Computed values

* ZB gallium monoarsenide, interstitial titanium, charge +2, spin 1, about C3v symmetry, nucleus: As with 4 Ga at 2.49 to 2.56 Å and 1 Ti at 2.80 Å, 2.8 Å from the atom with the most spin, mean of 3 alike: DD-PBE0 on HSE06 geometries quadrupole coupling eQVzz/h of ⁷⁵As 32.3 MHz, net spin on the atom (in its Voronoi cell) 0.022 electrons